{"compound": "tetragonal Na2Zn2O3", "space_group": "No. 96", "system": "temperature: 300", "method": "HSE", "lattice thermal conductivity along c at 300 K by the Boltzmann equation in HSE06 [W/(m K)]": 4.00}
{"compound": "monoclinic ScSe2", "space_group": "No. 12", "system": "temperature: 300", "method": "HSE", "lattice thermal conductivity along c at 300 K by the Boltzmann equation in HSE06 [W/(m K)]": 6.78}
{"compound": "tetragonal CdZn4Te5", "space_group": "No. 82", "system": "temperature: 300", "method": "HSE", "lattice thermal conductivity along c at 300 K by the Boltzmann equation in HSE06 [W/(m K)]": 8.37}
{"compound": "orthorhombic MgCdSe2", "space_group": "No. 33", "system": "temperature: 300", "method": "HSE", "lattice thermal conductivity along c at 300 K by the Boltzmann equation in HSE06 [W/(m K)]": 5.74}
{"compound": "monticellite (CaMgSiO4)", "space_group": "No. 62", "system": "temperature: 300", "method": "HSE", "lattice thermal conductivity along c at 300 K by the Boltzmann equation in HSE06 [W/(m K)]": 6.75, "experiment": "thermal conductivity 3.18 W/(m K) (monticellite, 298 K)"}
{"compound": "rhombohedral CdGaSbTe", "space_group": "No. 160", "system": "temperature: 300", "method": "HSE", "lattice thermal conductivity along c at 300 K by the Boltzmann equation in HSE06 [W/(m K)]": 6.88}
{"compound": "monoclinic BeAl2SiN4", "space_group": "No. 7", "system": "temperature: 300, grain: 20", "method": "HSE", "lattice thermal conductivity along c at 300 K by the Boltzmann equation in HSE06 [W/(m K)]": 121.53}
{"compound": "InAl3P4", "space_group": "P-43m", "system": "temperature: 300, grain: 2", "method": "HSE", "lattice thermal conductivity along c at 300 K by the Boltzmann equation in HSE06 [W/(m K)]": 36.27}
{"compound": "BaCaMgBi2", "space_group": "Cmc21", "system": "temperature: 300", "method": "HSE", "lattice thermal conductivity along c at 300 K by the Boltzmann equation in HSE06 [W/(m K)]": 1.15}
{"compound": "monoclinic LaSe2", "space_group": "No. 14", "system": "temperature: 300", "method": "HSE", "lattice thermal conductivity along c at 300 K by the Boltzmann equation in HSE06 [W/(m K)]": 2.11}
{"compound": "tetragonal ZnInGaTe4", "space_group": "No. 82", "system": "temperature: 300", "method": "HSE", "lattice thermal conductivity along c at 300 K by the Boltzmann equation in HSE06 [W/(m K)]": 4.09}
{"compound": "Mg5SeS4", "space_group": "R-3m", "system": "temperature: 300", "method": "HSE", "lattice thermal conductivity along c at 300 K by the Boltzmann equation in HSE06 [W/(m K)]": 4.61, "rise in the lattice thermal conductivity in HSE06 at 300 K with one isotope of each element [%]": 2.46}
{"compound": "monoclinic ZrSi2O6", "space_group": "No. 15", "system": "temperature: 300", "method": "HSE", "lattice thermal conductivity along c at 300 K by the Boltzmann equation in HSE06 [W/(m K)]": 3.26}
{"compound": "tetragonal MgCdZn2O4", "space_group": "No. 121", "system": "temperature: 300", "method": "HSE", "lattice thermal conductivity along c at 300 K by the Boltzmann equation in HSE06 [W/(m K)]": 14.90}
{"compound": "monoclinic HgZn2S3", "space_group": "No. 9", "system": "temperature: 300", "method": "HSE", "lattice thermal conductivity along c at 300 K by the Boltzmann equation in HSE06 [W/(m K)]": 3.48}
{"compound": "Ba4Hf3O10", "space_group": "I4/mmm", "system": "temperature: 300", "method": "HSE", "lattice thermal conductivity along c at 300 K by the Boltzmann equation in HSE06 [W/(m K)]": 2.44}